| crystal | space group | system | functional | remark | Ge 2p core-electron binding energy shift ΔCEBE referenced to defect-free bulk (initial-state model, mean of 3 atoms at a distance of 3.0 Å from the defect centre) [eV] | Ge 2p core-electron binding energy shift ΔCEBE referenced to defect-free bulk (initial-state model, mean of 3 atoms at a distance of 3.4 Å from the defect centre) [eV] | Ge 2p core-electron binding energy shift ΔCEBE referenced to defect-free bulk (initial-state model, mean of 6 atoms at a distance of 4.1 Å from the defect centre) [eV] | Ge 2p core-electron binding energy shift ΔCEBE referenced to defect-free bulk (initial-state model, mean of 3 atoms at a distance of 5.0 Å from the defect centre) [eV] |
|---|---|---|---|---|---|---|---|---|
| diamond-cubic Ge | Fd-3m | Bi on Ge's site next to Si on Ge's site, at the measured lattice, charge +1 | r²SCAN | such values missed their lab check; one k-point can split like atoms by about 0.3 eV | 0.18 | 0.41 | 0.23 | 0.15 |